DFT results

Compound; Case; Theory; Remark; E − [0.125 E(rutile TiO₂) + 0.875 E(rutile GeO₂)] [meV per formula unit]
TiO₂ (rutile phase, 8-f.u. supercell, 7 Ti replaced with Ge); single quasi-random supercell, zero stress; GGA-PBEsol; not checked against measurements; 37.0